Simulation summary

* methylated amorphous SiO2 (a model of SiOCH), with 2.8 Si-CH3 and 1.4 OH per nm², (2,4-dimethylpentadienyl)(ethylcyclopentadienyl)ruthenium adsorbed, 1.45 nm² cell, gas at 10 Pa: transition-state theory on HSE06-D3(BJ)//r2SCAN+rVV10 (remark: not checked against measurements; one patch of a glass that a learned potential made; the slab may have a lower form) log10 θ_eq of the intact molecule at 250 °C, neglecting reactions -5.3
* a-InGaZnO4 at a low density of 4.75 g/cm³, In atom (bonded to 5 O; 3.12 Å from the defect) at an O vacancy holding two H (charge +2; as one H on metal and a hydroxyl; the missing O was bonded to 1 In and 3 Zn; nearest metals Zn at 1.9 Å, In at 1.9 Å, Zn at 2.0 Å, Zn at 3.1 Å and Zn at 3.2 Å): r2SCAN (remark: not checked against measurements; a learned potential made the glass; without the cell's charged background, about 0.2 eV higher per unit of positive charge; with the core hole its sign may differ) In 1s BE shift (initial state only) vs. mean In BE of the defect-free film 0.24 eV, change in the atom's initial-state In 1s binding energy on introducing the defect 0.40 eV
* a free-standing (110) film of 8 cation layers cut from polar orthorhombic (Pmn21) HfO2, indexed on a 3.4 × 5.1 × 3.8 Å cell, bare: r2SCAN+rVV10 (remark: this method missed its lab check) Δd_1,2/d_bulk (cation layers counted from the surface, average of both surfaces) -1.2 %, Δd_2,3/d_bulk (cation layers counted from the surface, average of both surfaces) 0.1 %, Δd_3,4/d_bulk (cation layers counted from the surface, average of both surfaces) -0.1 %, Δd_4,5/d_bulk (cation layers counted from the surface, average of both surfaces) 0.0 %
* BH3* on Ru(10-11): r2SCAN+rVV10//rev-vdW-DF2 (remark: the same calculation in rev-vdW-DF2 missed its lab check) adsorbate binding energy (negative = attractive) -3.31 eV
* the reaction CH2CO* → CH2C* + O* on Mo(110): optB88-vdW//rev-vdW-DF2 (remark: the same calculation in rev-vdW-DF2 missed its lab check) activation barrier relative to the adsorbed reactant 0.46 eV, transition-state energy relative to the gas-phase reactant -2.33 eV